Simulation summary

P substituting for Al at the coincidence interface of Al-terminated θ-CuAl2(001) with Ti(0001), area per solute 1.08 nm², surface cell ratio 3:15, relative rotation 15°, residual Ti strain 0.1% / -3.6%
functional: r2SCAN meta-GGA
remark: not checked against measurements; an idealized interface, with no sites tried inside the Ti; the partner has distorted; may depend strongly on the coverage; the host has moments that may be an artifact; the interface was relaxed in a higher electronic state; the conductor would break within itself first; the fracture surfaces are metastable
ΔE<sub>FS</sub> of a substitutional solute, bulk CuAl<sub>2</sub> site to CuAl<sub>2</sub> fracture surface (negative if bound): -0.66 eV

Mn substituting for Al at the coincidence interface of Al-terminated θ-CuAl<sub>2</sub>(001) with TiN(001), area per solute 0.72 nm², supercell with 1:4 surface cells, rotation angle 0°, in-plane strains in TiN of 0.3% and 0.3%
functional: r2SCAN meta-GGA
remark: not checked against measurements; an idealized interface, with no sites tried inside the TiN
ΔE<sub>seg</sub> (substitutional site in bulk CuAl<sub>2</sub> → TiN fracture surface, < 0 if bound): 2.57 eV

P at a Cu site of the metastable coincidence interface joining the Al-terminated (001) face of θ-CuAl<sub>2</sub> to the Ta-terminated (0001) face of WC-type TaN, area per solute 1.08 nm², supercell with 3:15 surface cells, rotation angle 15°, in-plane strains in TaN of 0.1% and -3.7%
functional: r2SCAN meta-GGA
remark: not checked against measurements; an idealized interface, with no sites tried inside the TaN; the clean interface may be only metastable; the fracture surfaces are metastable; a lower, rearranged form isn't counted; the host has moments that may be an artifact; the conductor would break within itself first
ΔE<sub>FS</sub> of a substitutional solute, bulk CuAl<sub>2</sub> site to CuAl<sub>2</sub> fracture surface (negative if bound): -2.14 eV